Computed values

trigonal NiPt3Ag2 (P-3m1) by DFT (r2SCAN) → magnetisation 0.20 T, spin polarisation at Fermi level -33 %
orthorhombic SnVF4 (Cmmm) by r2SCAN+U → magnetisation 0.37 T
monoclinic FeNi (C2/m) by DFT (r2SCAN) → magnetisation 1.86 T, spin polarisation at Fermi level -63 % [experiment: FeNi (fcc, Fm-3m): saturation magnetisation = 1.6 T]
triclinic C10H16Cu3N10Zn (P-1) by r2SCAN+rVV10 → magnetisation 0.028 T
Rh3Pt12Zn (P4/mmm) by DFT (r2SCAN) → magnetisation 0.26 T, spin polarisation at Fermi level 0.0 %
V3Mo(PO4)6 (P1) by r2SCAN+U → magnetisation 0.080 T
Y2MgRu2 (C2/c) by DFT (r2SCAN) → magnetisation 0.091 T, spin polarisation at Fermi level -22 %
Na3Sr2UO6 (C2/m) by r2SCAN+U → magnetisation 0.064 T
orthorhombic Pa2H2Te3 (Immm) by DFT (r2SCAN) → magnetisation 0.15 T, spin polarisation at Fermi level 100 %
tetragonal Na5Eu4Si4O16F (I-4) by DFT (r2SCAN) → magnetisation 0.74 T
orthorhombic ordered BaIn0.25Ga0.75 (Pmm2) by DFT (r2SCAN) → magnetisation 0.087 T, spin polarisation at Fermi level -14 %
hexagonal Ti2MnCo3 (P6_3/mmc) by DFT (r2SCAN) → magnetisation 0.64 T, spin polarisation at Fermi level -48 %
orthorhombic Fe3Sn (Pmmn) by DFT (r2SCAN) → magnetisation 1.65 T, spin polarisation at Fermi level -32 % [experiment: Fe3Sn (P63/mmc): saturation magnetisation = 1.48 T (300 K)]
rhombohedral Ce5Ru3Al2 (R3) by DFT (r2SCAN) → magnetisation 0.23 T, spin polarisation at Fermi level 45 %
HfNi5 (P6/mmm) by DFT (r2SCAN) → magnetisation 0.25 T, spin polarisation at Fermi level -52 %
cubic Ba6PuO8 (Fm-3m) by r2SCAN+U → magnetisation 0.14 T
monoclinic Ba2Am(BO3)2 (C2/m) by DFT (r2SCAN) → magnetisation 0.50 T, spin polarisation at Fermi level 95 %
monoclinic UIBr6 (C2/m) by r2SCAN+rVV10 → magnetisation 0.037 T
rhombohedral Na4Cr3USe8 (R-3m) by DFT (r2SCAN) → magnetisation 0.39 T, spin polarisation at Fermi level 100 %
orthorhombic Cu2Cr3HfS8 (Pmna) by DFT (r2SCAN) → magnetisation 0.38 T, spin polarisation at Fermi level 72 %
monoclinic In2TiCl5 (Cm) by r2SCAN+U+rVV10 → magnetisation 0.047 T
monoclinic La6Co3Zn (P2_1/m) by DFT (r2SCAN) → magnetisation 0.039 T, spin polarisation at Fermi level -3 %
tetragonal Mn2Pt9In (P4/mmm) by DFT (r2SCAN) → magnetisation 0.58 T, spin polarisation at Fermi level 18 %
monoclinic Cs2HgUCl6 (P2_1/m) by r2SCAN+rVV10 → magnetisation 0.065 T